DFT results

formula & space group & theory & remark & result \\
\hline
PdPtCl4 & Pc & GGA-PBEsol & - & calculated direct band gap 1.250 eV \\
SrZn2As2 & P-3m1 & LDA & - & atomic volume 21.2 Å^3/atom \\
MnNbI6 & P-31m & r2SCAN+rVV10 & doubtful: it includes the strain energy of another functional's geometry & ΔEf -0.94 eV per atom \\
Mg2TeS & P-4m2 & HSE06 & - & calculated bandgap 2.53 eV \\